First-principles data

With DFT-PBEsol, we obtain for MgCuAl [Imma, No. 74] a bulk modulus of 89 GPa.